{"compound": "monoclinic BeAs2", "space_group": "C2/c, no. 15", "method": "r²SCAN", "average Be vibrational frequency ω_av [cm⁻¹]": 504, "average As vibrational frequency ω_av [cm⁻¹]": 185}
{"compound": "tetragonal LiBeP", "space_group": "P4/nmm, no. 129", "method": "r²SCAN", "average Li vibrational frequency ω_av [cm⁻¹]": 279, "average Be vibrational frequency ω_av [cm⁻¹]": 444, "average P vibrational frequency ω_av [cm⁻¹]": 276}
{"compound": "orthorhombic CaMg3O4", "space_group": "Cmmm, no. 65", "method": "r²SCAN", "average Ca vibrational frequency ω_av [cm⁻¹]": 298, "average Mg vibrational frequency ω_av [cm⁻¹]": 310, "average O vibrational frequency ω_av [cm⁻¹]": 410}
{"compound": "orthorhombic RbCdCl3 (rubidium cadmium trichloride)", "space_group": "Pnma, no. 62", "method": "r2SCAN+rVV10", "average Rb vibrational frequency ω_av [cm⁻¹]": 77, "average Cd vibrational frequency ω_av [cm⁻¹]": 99, "average Cl vibrational frequency ω_av [cm⁻¹]": 156}
{"compound": "rhombohedral K3Cu3P2", "space_group": "R-3m, no. 166", "method": "r²SCAN", "average K vibrational frequency ω_av [cm⁻¹]": 112, "average Cu vibrational frequency ω_av [cm⁻¹]": 126, "average P vibrational frequency ω_av [cm⁻¹]": 259}
{"compound": "cubic Sr4Al6O12Se", "space_group": "I-43m, no. 217", "method": "r²SCAN", "average Sr vibrational frequency ω_av [cm⁻¹]": 122, "average Al vibrational frequency ω_av [cm⁻¹]": 500, "average O vibrational frequency ω_av [cm⁻¹]": 468, "average Se vibrational frequency ω_av [cm⁻¹]": 102}
{"compound": "hexagonal Sc3AlN2", "space_group": "P63/mmc, no. 194", "method": "r²SCAN", "average Sc vibrational frequency ω_av [cm⁻¹]": 270, "average Al vibrational frequency ω_av [cm⁻¹]": 182, "average N vibrational frequency ω_av [cm⁻¹]": 473}
{"compound": "MnIrS3", "space_group": "R-3", "method": "r²SCAN", "average Mn vibrational frequency ω_av [cm⁻¹]": 168, "average Ir vibrational frequency ω_av [cm⁻¹]": 136, "average S vibrational frequency ω_av [cm⁻¹]": 284}
{"compound": "CsRbTeSe", "space_group": "P3m1", "method": "r2SCAN+rVV10", "average Cs vibrational frequency ω_av [cm⁻¹]": 54, "average Rb vibrational frequency ω_av [cm⁻¹]": 73, "average Te vibrational frequency ω_av [cm⁻¹]": 76, "average Se vibrational frequency ω_av [cm⁻¹]": 100}
{"compound": "MgHg2CdTe4", "space_group": "I-42m", "method": "r2SCAN+rVV10", "average Mg vibrational frequency ω_av [cm⁻¹]": 228, "average Hg vibrational frequency ω_av [cm⁻¹]": 58, "average Cd vibrational frequency ω_av [cm⁻¹]": 94, "average Te vibrational frequency ω_av [cm⁻¹]": 105}
{"compound": "V6Ni16Si7", "space_group": "Fm-3m", "method": "r²SCAN", "average V vibrational frequency ω_av [cm⁻¹]": 174, "average Ni vibrational frequency ω_av [cm⁻¹]": 222, "average Si vibrational frequency ω_av [cm⁻¹]": 344}
{"compound": "hexagonal DyCo(CN)6 (dysprosium hexacyanocobaltate(III))", "space_group": "P63/mmc, no. 194", "method": "r²SCAN", "average Dy vibrational frequency ω_av [cm⁻¹]": 139, "average Co vibrational frequency ω_av [cm⁻¹]": 359, "average C vibrational frequency ω_av [cm⁻¹]": 746, "average N vibrational frequency ω_av [cm⁻¹]": 546}